Computed values

crystal, symmetry, system, theory, remark, overall reaction energy per atom removed [eV]
bulk La2O3, P-3m1, etch reaction 1/2 La2O3(s) + 3 HCl(g) + PMe3(g) → LaCl3(PMe3)(g) + 1.5 H2O(g), rev-vdW-DF2//r2SCAN+rVV10, only r2SCAN+rVV10 has a lab check's verdict, -0.67
PbF₂ in its bulk form, Fm-3m, etch reaction PbF2(s) + 2 NH3(g) → PbF2(NH3)2(g), RPBE//r2SCAN+rVV10, only r2SCAN+rVV10 has a lab check's verdict, 0.39
β-ZrF₄(100) with one ZrF₄ adunit, -, "reaction Zr* + 4 F* + 3 Ga(NMe2)3(g) → ZrF(NMe2)3(g) + 3 GaF(NMe2)2(g) at the added Zr atom (originally bonded to 6 F), 1.54 nm² slab cell", RPBE//r2SCAN+rVV10, r2SCAN+rVV10 missed its lab check on which materials etch, 0.90
non-crystalline ZrF₄, -, "reaction Zr* + 4 F* + 4 SiBr4(g) → Zr vacancy + ZrBr4(g) + 4 SiFBr3(g) at a top Zr atom (originally bonded to 6 F), 1.39 nm² slab cell", RPBE//r2SCAN+rVV10, r2SCAN+rVV10 missed its lab check on which materials etch; one site of one small amorphous model, 0.44